DFT results

Compound  Symmetry  Case  Theory  Remark  Result
Bi₄Ga₄CdS  Cm  Zn incorporated on the Ga sublattice (site 4 of 4), substitution level 1/12  optB88-vdW  -  computed gap between filled and empty levels 0.000 eV
TiHf₂Mg₃N₆  -  (100)-cut slab, ~13 Å thick, indexed on the ordered crystal's axes, outermost Mg replaced by Mn  GGA-PBEsol  -  work function 3.32 eV
Zr5Ti3N4  Pmm2  -  HSE  -  density of states within about 0.4 eV of the Fermi level 0.387 states/eV per atom
Sn₂Pb₂SeTe₃  P1  Sb incorporated on the Se sublattice, substitution level 1/4  GGA-PBEsol  -  lattice constant a 4.427 Å; lattice constant b 7.681 Å; lattice constant c 7.731 Å; mean distance from the doped site to its 6 nearest neighbours 3.075 Å; change in volume per atom 0.007 %
AgPt  -  (110)-cut slab, approximately 8 Å thick, {100} in cubic notation  rev-vdW-DF2  -  density of states within about 0.2 eV of the Fermi level 0.738 states/eV per atom
NbSi4C5  I-4m2  neutral C vacancy (site 3 of 3), 50-atom cell  HISS  -  density of states within about 0.4 eV of the Fermi level 0.119 states/eV per atom
La6Sc3Pd2Ir10Sb9  P2  far pair  optB88-vdW  doubtful: it includes the strain energy of another functional's geometry  interaction energy of the pair (negative for attraction) 0.284 eV
ordered Sn₀.₂₅Ge₀.₆₈₇₅Si₀.₀₆₂₅  P3m1  neutral Sn vacancy (site 2 of 4), 48-atom cell, chemical potentials of the pure elements  OFR2  doubtful: it includes the strain energy of another functional's geometry  defect formation energy -0.01 eV